Task: estimate the hybrid DFT (HSE06) result for monoclinic LaAcK2S4 [P2/m, #10] (remark: doubtful).
Answer: electron effective mass 0.62 m_e

Q: What does AM05 give for orthorhombic KRbCs2H4 [Cmmm, #65] (remark: doubtful)?
A: The electron effective mass is 0.51 m_e.

Q: What does hybrid DFT (HSE06) give for cubic Ga3Ca4LiN6 [Im-3m, #229]?
A: The electron effective mass is 0.27 m_e.

Task: estimate the vdW-DF2 result for LuTiSbO6 [P312].
Answer: electron effective mass 0.70 m_e

Q: What does DFT (LDA) give for monoclinic Sc2Se3 [C2/m, #12] (remark: doubtful: the gap is so narrow that the bands may be inverted)?
A: The electron effective mass is 0.32 m_e.

Q: What does DFT (PBEsol) give for Li2TlAlSe4 [I-4]?
A: The electron effective mass is 0.26 m_e.

Q: What does r²SCAN+rVV10 give for rhombohedral TiSrF6 [R-3m, #166]?
A: The electron effective mass is 4.85 m_e.

Q: What does DFT (PBEsol) give for tetragonal Al2TeSe4 [I4/m, #87] (remark: doubtful)?
A: The electron effective mass is 0.25 m_e.

Q: What does DFT (r2SCAN) give for monoclinic SnCu2O2 [C2/c, #15]?
A: The electron effective mass is 0.34 m_e.

Task: estimate the DFT (r2SCAN) result for tetragonal TaYO4 [P4/nbm, #125].
Answer: electron effective mass 3.18 m_e

Task: estimate the PBEsol+SOC result for trigonal Ca2SrTe3 [P-3m1, #164].
Answer: electron effective mass 0.35 m_e

Task: estimate the DFT (PBEsol) result for triclinic SnSi2P3 [P1, #1] (remark: doubtful: the gap is so narrow that the bands may be inverted).
Answer: electron effective mass 0.28 m_e

Q: What does HISS+SOC give for monoclinic SnZn2TeSe3 [Cm, #8]?
A: The electron effective mass is 0.17 m_e.

Q: What does WC give for tetragonal Mg4AsSe2Cl [I4/mmm, #139]?
A: The electron effective mass is 0.30 m_e.

Q: What does DFT (PBEsol) give for Ag2RaSiS4 [I-42m]?
A: The electron effective mass is 0.21 m_e.

Q: What does DFT (PBEsol) give for monoclinic TlLiSSe [Cc, #9]?
A: The electron effective mass is 0.20 m_e.